Calculated properties

r2SCAN gives Ga6CuPd2 (space group P-3m1, trigonal) a resistivity times mean free path along worst axis of 14.4 ×10⁻¹⁶ Ω m².

r²SCAN+rVV10 predicts that RbCaScBr6 (space group P-31c) has a nearest neighbours (Sc–Br) of 2.66 Å, a nearest neighbours (Ca–Br) of 2.87 Å and a nearest neighbours (Rb–Br) of 3.36 Å.

r²SCAN+rVV10 gives CdNa2Rb2P2 (space group R-3m, rhombohedral) a nearest neighbours (Cd–P) of 2.38 Å, a nearest neighbours (Na–P) of 3.11 Å and a nearest neighbours (Rb–P) of 3.32 Å.

r2SCAN gives Mn6Ru6Ga3Ge (space group R-3m) a volume of 13.4 Å³/atom.

r2SCAN predicts that Mn8Ge (space group Fmmm, orthorhombic) has a mean Bader basin volume (Mn) of 14.2 Å³ and a mean Bader basin volume (Ge) of 19.6 Å³.

r2SCAN gives Ta3FeS6 (space group P6_322, hexagonal) a resistivity times mean free path along worst axis of 172 ×10⁻¹⁶ Ω m² and a spin polarisation of current of 47 %.

r2SCAN gives La2CoSi3 (space group P6/mmm) a nearest neighbours (Co–Si) of 2.29 Å and a nearest neighbours (La–Si) of 3.20 Å.

r²SCAN+rVV10 predicts that FrBaTaS4 (space group P21/m) has an electron mass (along b) of 2.5 m_e, an electron mass (at 21° from a) of 2.6 m_e and an electron mass (at 2° from [101]) of 4.6 m_e.

r2SCAN predicts that InZnYS3 (space group Cmcm, orthorhombic) has an electrons per atom (filled shells, S 3p) of 4.9 and a band centre from the valence band top (filled shells, S 3p) of -2.68 eV.

r2SCAN predicts that Mg3Ga3Sn (space group P63/m) has a mean Bader charge (Mg) of 1.48 e, a mean Bader charge (Ga) of -0.68 e and a mean Bader charge (Sn) of -2.39 e.

r2SCAN gives Au11Ba (space group I4_1/amd, tetragonal) a states at Fermi level with spin-orbit coupling of 0.31 per eV per atom.

r2SCAN predicts that TiVSb (space group I4/mmm) has a sizes of spin moments (with spin-orbit coupling, V) of 1.03 μB.